Formula, Symmetry, Method, Remark, Hole effective mass (harmonic mean over directions) [m_e]
Ag2HfSe3, No. 12, PBEsol, -, 0.659
SrMoO4, I41/amd, PBEsol, doubtful: two programs disagree under PBEsol, 9.143